[HISS] interstitial fluorine in amorphous indium zinc oxide (In:Zn = 1:3), fluoride site at q = -1, F–Zn bond lengths 1.96 and 2.05 Å, Fermi level at the CBM, referenced to ½F2 (remark: a learned potential made the glass; not checked against measurements; one site in one model): defect formation energy E^f[X^q] for q = -1 = -3.31 eV
[r2SCAN+rVV10//rev-vdW-DF2] CH3CH(CH2)OH adsorbed on the Ru (0001) facet (remark: the same calculation in rev-vdW-DF2 missed its lab check): formation energy referenced to gas-phase CH4, H2O and H2 = 1.63 eV
[r2SCAN] interstitial F in amorphous In-Ga-Zn oxide (In:Ga:Zn = 3:1:2), at a site where it rests at charge -1 as a fluoride ion, with F bonded to Zn at 1.94 Å, In at 2.18 Å, Fermi level at the conduction band minimum, against ½F2 (remark: a learned potential made the glass; not checked against measurements; one site in one model): defect formation energy E^f[X^q] for q = -1 = -2.87 eV
[HSE06] an O vacancy near the interface of amorphous SiO2 on amorphous InGaZnO4 (model 2), 5.5 Å into the amorphous InGaZnO4 from interface 2, at a site bonded to 3 Ga + 1 In, Fermi level at the VBM of amorphous InGaZnO4, against O2 molecules (remark: one site in one model; not converged with the cell's size; not checked against measurements): E^f (q = +1) = 1.13 eV, E^f (q = 0) = 3.91 eV
[RPBE//rev-vdW-DF2] SiH2F on Si-terminated MnP-type RhSi(011), axes b < a < c (remark: the same calculation in rev-vdW-DF2 missed its lab check; some starts fell apart, so it may be short-lived): formation energy referenced to gas-phase HF, SiH4 and H2 = -1.65 eV
[HSE06] Cl interstitial in amorphous In-Ga-Zn-O (In:Ga:Zn = 3:2:1), form at this site for q = -1: chloride ion, bonds: Cl–Zn 2.29 Å and Cl–Ga 2.57 Å, EC − EF = 0 eV, reference: ½Cl2 (remark: a learned potential made the glass; not checked against measurements; one site in one model): defect formation energy E^f[X^q] for q = -1 = 0.22 eV
[optB88-vdW//rev-vdW-DF2] IrH(CO)3 on Al/Ir-terminated IrAl(110) (remark: the same calculation in rev-vdW-DF2 missed its lab check; some starts fell apart, so it may be short-lived): formation energy w.r.t. Ir(s) + CH4(g) + H2O(g) + H2(g) = 3.45 eV
[r2SCAN+rVV10//rev-vdW-DF2] CH3CH2C(C)O adsorbed on the Mo (321) facet (remark: the same calculation in rev-vdW-DF2 missed its lab check): formation energy referenced to gas-phase CH4, H2O and H2 = 1.92 eV
[r2SCAN] O vacancy near the amorphous Al2O3/amorphous SiO2 interface, 3.1 Å from interface 1 in a-SiO2, coordinated by 2 Si, EF at the a-Al2O3 VBM, chemical potential referenced to O2 molecules (remark: one site in one model; not checked against measurements): E^f (q = 0) = 5.42 eV
[r2SCAN+rVV10//rev-vdW-DF2] Rh(c-CCHCHCHCH)(CH2CHCHCH2) adsorbate on the (111) facet of Rh (remark: the same calculation in rev-vdW-DF2 missed its lab check; the slab's lower magnetic state isn't used): E_form (ref. Rh(s), CH4(g), H2(g)) = 8.44 eV
[r2SCAN+rVV10//rev-vdW-DF2] cyclo[CCCCHCHCH] surface species on iridium (211) (remark: the same calculation in rev-vdW-DF2 missed its lab check): formation energy w.r.t. CH4(g) + H2(g) = 6.71 eV
[HSE06] (O2)_i in a-InGaZnO4 (3 K/ps quench), next to a cavity, relaxed structure at charge 0: triplet O2 bound to Zn through one O at 2.43 Å, second O not metal-bound, EF at CBM, vs. O2(g) (remark: a learned potential made the glass; not checked against measurements, and a related check on crystals missed; without dispersion; one site in one model): defect formation energy E^f[X^q] for q = -1 = 0.40 eV, defect formation energy E^f[X^q] for q = -2 = -0.18 eV
[r2SCAN+rVV10//rev-vdW-DF2] HfBr2 on Hf/N-terminated HfN(100) (remark: the same calculation in rev-vdW-DF2 missed its lab check): E_form (ref. Hf(s), HBr(g), H2(g)) = -4.79 eV
[HSE06] F_O defect in a-Ga-Zn-O (Ga/Zn = 2/1), O site with O–Ga bonds of 1.89, 1.93 and 1.96 Å before defect formation, εF at the CBM, μ = ½E(F2) and ½E(O2) (remark: a learned potential made the glass; not checked against measurements; one site in one model; includes a lasting rearrangement of the glass): defect formation energy E^f[X^q] for q = -1 = -0.48 eV
[HSE06 (relaxed in HSE06)] substitutional nitrogen impurity (N_O) in amorphous In-Ga-Zn-O of composition In:Ga:Zn = 3:1:1, where the host O had bonds of 1.92 Å to Zn and 2.06 and 2.08 Å to In, Fermi level at the bottom of the conduction band, with respect to 1/2 N2 and 1/2 O2 (remark: a learned potential made the glass; not checked against measurements, and a related check on crystals missed; one site in one model): defect formation energy E^f[X^q] for q = +1 = 5.27 eV, defect formation energy E^f[X^q] for q = 0 = 4.55 eV, defect formation energy E^f[X^q] for q = -1 = 3.90 eV
[r2SCAN] interstitial F in amorphous In-Ga-Zn oxide (In:Ga:Zn = 1:2:1), at a site where it rests at charge -1 as a fluoride ion, with F bonded to Zn at 1.98 Å, Ga at 1.99 Å, Zn at 2.10 Å, Fermi level at the conduction band minimum, against ½F2 (remark: a learned potential made the glass; not checked against measurements; one site in one model): defect formation energy E^f[X^q] for q = -1 = -3.14 eV